Simulation summary

wurtzite AlN, S_{N}–Si_{Al} pair, charge +1, spin 1/2, about Cs symmetry, nucleus: Al with 4 N at 1.87 to 1.90 Å, 4.94 Å from the atom with the most spin, mean of 2 alike / HSE06 / quadrupole coupling eQVzz/h of ²⁷Al: 1.95 MHz / field-gradient asymmetry η: 0.36 / net spin on the atom (in its Voronoi cell): 0.007 electrons / net s spin on the atom (in its PAW sphere): 0.003 electrons / net p spin on the atom (in its PAW sphere): 0.002 electrons
zinc-blende CdTe, Al_{i} / DD-RSH-CAM (remark: the guest may have taken a host atom's site) / distance from the Al atom to its nearest neighbour, Te (charge +2): 2.64 Å / distance from the Al atom to its nearest neighbour, Cd (charge +1): 2.63 Å